Calculated properties

Task: estimate the r2SCAN+rVV10 result for an isolated Cu adatom on Cu(100) with 0.25 ML of Pt substituted into the surface layer (remark: not checked against measurements; the added element's arrangement is assumed).
Answer: adatom migration barrier for hopping in the most favourable direction 0.606 eV and surface exchange barrier 1.022 eV